Simulation summary

Calculations on the reaction Hf(CH3O)(MeCp)2(CH3)* + H* → Hf(CH3O)(MeCp)(CH3)* + MeCpH* on Si-terminated HfSi(210) (axes b < c < a) (MeCpH: 1-methylcyclopentadiene) with harmonic transition-state theory on r²SCAN+rVV10//rev-vdW-DF2 (remark: the same calculation in rev-vdW-DF2 missed its lab check on barriers; the path may rise further; only an estimate, as no saddle converged) yield a log10 of the forward rate constant in s⁻¹ (200 °C, per site at unit coverages) of -4.0, a log10 of the forward rate constant in s⁻¹ (300 °C, per site at unit coverages) of -0.8, a log10 of the forward rate constant in s⁻¹ (400 °C, per site at unit coverages) of 1.4 and a log10 of the backward rate constant in s⁻¹ (300 °C, per site at unit coverages) of -6.5.